Simulation summary

Crystal  Space group  Case  Theory  Remark  Gallium-69 contact hyperfine constant [MHz]  Dipolar hyperfine coupling T(⁶⁹Ga) (A∥ = A_iso + 2T) [MHz]
wurtzite gallium nitride  P6₃mc  Os on the Ga site, charge +3, spin 1, about C3v symmetry, nucleus: Ga with 4 N at 1.92 to 2.08 Å, 3.29 Å from the atom with the most spin, mean of 3 alike  r2SCAN on HSE06 geometries  the isotropic part lacks core polarization; in a test radical the isotropic part was over 25% off the all-electron value  9.67  3.85